| formula | case | functional | remark | result |
|---|---|---|---|---|
| amorphous In-Ga-O with In:Ga = 1:5 | Ga atom (with a share of the trapped electrons; neighbours O at 1.96, 1.97, 2.00 and 2.05 Å; nearest metal Ga at 2.50 Å; 1.79 Å from the defect) at an O vacancy (charge 0; the missing O was bonded to 3 Ga; nearest metals Ga at 1.4 Å, Ga at 1.8 Å, Ga at 2.2 Å, Ga at 3.4 Å and Ga at 3.4 Å) | HSE06 on r2SCAN geometries | such values missed their lab check; a learned potential made the glass; the sign means little, as η is near 1 | quadrupole interaction constant C_Q of the ⁷¹Ga nucleus 11.7 MHz; electric-field-gradient (EFG) asymmetry η 0.83 |
| non-crystalline Ga2O3 | Ga atom (with a share of the trapped electrons; neighbours O at 1.95, 1.97, 1.99 and 2.04 Å; nearest metal Ga at 2.44 Å; 2.59 Å from the defect) at interstitial H (charge -1; as a hydroxyl; nearest metals Ga at 2.4 Å, Ga at 2.6 Å, Ga at 3.0 Å, Ga at 3.4 Å and Ga at 3.4 Å) | HSE06 on r2SCAN geometries | such values missed their lab check; a learned potential made the glass; metals trap two of the electrons; includes a lasting rearrangement of the glass | quadrupole interaction constant C_Q of the ⁷¹Ga nucleus -28.9 MHz; electric-field-gradient (EFG) asymmetry η 0.61 |
| amorphous Ga-Zn-O with Ga:Zn = 2:1 | Ga atom (with a share of the trapped electrons; neighbours O at 1.83, 1.86 and 1.91 Å; nearest metal Ga at 2.63 Å; 1.59 Å from the defect) at an O vacancy (charge 0; the missing O was bonded to 3 Ga; nearest metals Ga at 1.4 Å, Ga at 1.6 Å, Ga at 2.0 Å, Zn at 3.4 Å and Ga at 3.5 Å) | LAK on r2SCAN geometries | such values missed their lab check; a learned potential made the glass | quadrupole interaction constant C_Q of the ⁷¹Ga nucleus 14.7 MHz; electric-field-gradient (EFG) asymmetry η 0.33 |
| amorphous phase of In-Ga-Zn-O with 1:1:4 cation stoichiometry | Ga atom (bonded to 4 O; 3.17 Å from the defect) at an O vacancy (charge +2; the missing O was bonded to 1 In, 1 Ga and 2 Zn; nearest metals Zn at 2.6 Å, In at 2.6 Å, Ga at 2.7 Å, Zn at 2.8 Å and Ga at 3.2 Å) | LAK on r2SCAN geometries | such values missed their lab check; a learned potential made the glass | quadrupole interaction constant C_Q of the ⁷¹Ga nucleus 17.2 MHz |
| amorphous Ga-Zn-O with Ga:Zn = 5:1 | Ga atom (bonded to 5 O; 2.55 Å from the defect) at an O vacancy holding two H (charge +2; as one H on metal and a hydroxyl; the missing O was bonded to 3 Ga; nearest metals Ga at 1.8 Å, Ga at 1.8 Å, Ga at 2.5 Å, Ga at 3.3 Å and Ga at 3.4 Å) | LAK on r2SCAN geometries | such values missed their lab check; a learned potential made the glass | quadrupole interaction constant C_Q of the ⁷¹Ga nucleus 9.1 MHz |
| amorphous phase of In-Ga-Zn-O with 2:3:1 cation stoichiometry | Ga atom (bonded to 4 O; 3.46 Å from the defect) at an O vacancy (charge +2; the missing O was bonded to 2 In, 1 Ga and 1 Zn; nearest metals In at 2.3 Å, In at 2.6 Å, Zn at 2.7 Å, Ga at 2.7 Å and In at 3.4 Å) | r2SCAN meta-GGA | such values missed their lab check; a learned potential made the glass | quadrupole interaction constant C_Q of the ⁷¹Ga nucleus 12.7 MHz; electric-field-gradient (EFG) asymmetry η 0.76 |
| amorphous In-Ga oxide (In:Ga = 1:1) | Ga atom (bonded to 4 O; 3.40 Å from the defect) at interstitial H (charge -1; as H on metal; nearest metals In at 1.8 Å, In at 2.2 Å, In at 2.5 Å, Ga at 3.0 Å and Ga at 3.2 Å) | LAK on r2SCAN geometries | such values missed their lab check; a learned potential made the glass; usually not the lowest form at this charge | quadrupole interaction constant C_Q of the ⁷¹Ga nucleus 14.8 MHz |
| amorphous phase of In-Ga-Zn-O with 1:4:1 cation stoichiometry | Ga atom (bonded to 5 O at 1.88 to 1.99 Å), defect-free, quenched sample 8 | r2SCAN meta-GGA | such values missed their lab check; a learned potential made the glass | quadrupole interaction constant C_Q of the ⁷¹Ga nucleus 13.3 MHz; electric-field-gradient (EFG) asymmetry η 0.27 |
| amorphous In-Ga-O with In:Ga = 1:2 | Ga atom (with a share of the trapped electrons; neighbours O at 1.86, 1.91 and 2.28 Å; H at 1.79 Å; nearest metal Ga at 2.47 Å; 1.38 Å from the defect) at an O vacancy holding one H (charge -1; as H on metal; the missing O was bonded to 2 Ga; nearest metals Ga at 1.4 Å, Ga at 1.7 Å, Ga at 2.6 Å, In at 2.9 Å and In at 3.5 Å) | HSE06 on r2SCAN geometries | such values missed their lab check; a learned potential made the glass; metals trap two of the electrons, and in HSE06 such forms are almost never as stable as charge +1 | quadrupole interaction constant C_Q of the ⁷¹Ga nucleus -24.8 MHz; electric-field-gradient (EFG) asymmetry η 0.88 |
| amorphous Ga-Zn-O with Ga:Zn = 1:2 | Ga atom (bonded to 4 O at 1.80 to 1.86 Å), defect-free, quenched sample 7 | HSE06 on r2SCAN geometries | such values missed their lab check; a learned potential made the glass | quadrupole interaction constant C_Q of the ⁷¹Ga nucleus 14.6 MHz |
| amorphous phase of In-Ga-Zn-O with 1:3:2 cation stoichiometry | Ga atom (bonded to 4 O; 1.93 Å from the defect) at an O vacancy (charge +2; the missing O was bonded to 2 Ga and 1 Zn; nearest metals Ga at 1.9 Å, Zn at 2.1 Å, Ga at 2.6 Å, Ga at 3.2 Å and Zn at 3.3 Å) | LAK on r2SCAN geometries | such values missed their lab check; a learned potential made the glass | quadrupole interaction constant C_Q of the ⁷¹Ga nucleus 31.5 MHz |
| amorphous phase of In-Ga-Zn-O with 3:2:1 cation stoichiometry | Ga atom (neighbours O at 1.81, 1.85 and 1.93 Å; H at 1.66 Å; nearest metal In at 3.16 Å; 1.66 Å from the defect) at an O vacancy holding one H (charge +1; as H on metal; the missing O was bonded to 2 In, 1 Ga and 1 Zn; nearest metals Ga at 1.9 Å, Zn at 2.1 Å, In at 2.3 Å, In at 2.7 Å and In at 3.2 Å) | HSE06 on r2SCAN geometries | such values missed their lab check; a learned potential made the glass | quadrupole interaction constant C_Q of the ⁷¹Ga nucleus -18.1 MHz; electric-field-gradient (EFG) asymmetry η 0.71 |